First-principles data

Within r²SCAN, Al3CoZr2 (space group P6_3/mmc) is found to have a D(EF) of 0.41 per eV per atom.